We ran DFT (r2SCAN) on Sc2TiN in Immm and found that its volume per atom is 17.0 Å³/atom.

We ran r2SCAN+D3(BJ) on In2SeS in No. 8 (-2% uniaxial deformation along [010]) and found that its volume per atom is 25.4 Å³/atom.

When Al4YSr in No. 216 (biaxial ε_∥ = -0.5%, (110) plane) is calculated with PET-OMAD-S (machine-learned potential), the volume per atom is 21.0 Å³/atom.

We ran PET-OMAD-S (machine-learned potential) on AlZnLa in No. 129 and found that its volume per atom is 22.0 Å³/atom.